DFT results

[r2SCAN meta-GGA] thortveitite-type Cd2As2O7 (remark: has imaginary modes; without LO-TO splitting): highest optical phonon frequency at Γ = 937 cm^-1
[r2SCAN+rVV10] thallium tin sulfide Tl2SnS3 (C2/m, #12) (remark: without LO-TO splitting): highest optical phonon frequency at Γ = 371 cm^-1
[r2SCAN+rVV10] CuSb6O8(SO4)2 (P-1) (remark: without LO-TO splitting): highest optical phonon frequency at Γ = 1176 cm^-1
[r2SCAN meta-GGA] tantalum sulfide Ta5S8 (P63/mmc, #194) (remark: without LO-TO splitting): highest optical phonon frequency at Γ = 411 cm^-1
[r2SCAN meta-GGA] ScNiAl2 intermetallic (Cmcm, #63) (remark: without LO-TO splitting): highest optical phonon frequency at Γ = 381 cm^-1
[r2SCAN meta-GGA] CdSiP2 (I-42d, #122) (remark: without LO-TO splitting): highest optical phonon frequency at Γ = 478 cm^-1
[r2SCAN+rVV10] C10H18N2O6Zn2 (P21/c) (remark: without LO-TO splitting): highest optical phonon frequency at Γ = 3282 cm^-1
[r2SCAN meta-GGA] magnesium tin oxide Mg2Sn3O8 (C2/m, #12) (remark: without LO-TO splitting): highest optical phonon frequency at Γ = 684 cm^-1
[r2SCAN meta-GGA] γ-PbGe4O9 (remark: without LO-TO splitting): highest optical phonon frequency at Γ = 918 cm^-1
[r2SCAN+U] huntite-type YCr3(BO3)4 (remark: without LO-TO splitting): highest optical phonon frequency at Γ = 1328 cm^-1
[r2SCAN meta-GGA] SrGa2SiO6 (C2/c, #15) (remark: has imaginary modes; without LO-TO splitting): highest optical phonon frequency at Γ = 1054 cm^-1
[r2SCAN+U] barium tantalum vanadium oxide BaTaV2O8 (P1, #1) (remark: without LO-TO splitting): highest optical phonon frequency at Γ = 972 cm^-1
[r2SCAN meta-GGA] CsIO3 (Pmn21, #31) (remark: without LO-TO splitting): highest optical phonon frequency at Γ = 797 cm^-1
[r2SCAN+U] NaZr2TiF11 (C2/m) (remark: has imaginary modes; without LO-TO splitting): highest optical phonon frequency at Γ = 608 cm^-1
[r2SCAN meta-GGA] titanium manganese rhodium silicide TiMnRhSi (F-43m, #216) (remark: without LO-TO splitting): highest optical phonon frequency at Γ = 312 cm^-1
[r2SCAN meta-GGA] yttrium scandium fluoride YScF6 (Fm-3m, #225) (remark: without LO-TO splitting): highest optical phonon frequency at Γ = 618 cm^-1
[r2SCAN meta-GGA] Sr3TbRhO6 (R-3c) (remark: without LO-TO splitting): highest optical phonon frequency at Γ = 578 cm^-1
[r2SCAN meta-GGA] potassium sodium thallium fluoride K2NaTlF6 (Fm-3m, #225) (remark: has imaginary modes; without LO-TO splitting): highest optical phonon frequency at Γ = 511 cm^-1
[r2SCAN+rVV10] magnesium indium telluride MgIn2Te4 (I-4, #82) (remark: without LO-TO splitting): highest optical phonon frequency at Γ = 262 cm^-1
[r2SCAN meta-GGA] barium hafnium oxide Ba3Hf2O7 (I4/mmm, #139) (remark: without LO-TO splitting): highest optical phonon frequency at Γ = 673 cm^-1
[r2SCAN meta-GGA] Al2SbO6 (P42/mnm, #136) (remark: without LO-TO splitting): highest optical phonon frequency at Γ = 790 cm^-1
[r2SCAN+rVV10] KAgBr3 (R-3c) (remark: has imaginary modes; without LO-TO splitting): highest optical phonon frequency at Γ = 195 cm^-1
[r2SCAN+rVV10] AlOCl (Pca21, #29) (remark: without LO-TO splitting): highest optical phonon frequency at Γ = 780 cm^-1
[r2SCAN meta-GGA] double perovskite La2MgZrO6 (remark: without LO-TO splitting): highest optical phonon frequency at Γ = 678 cm^-1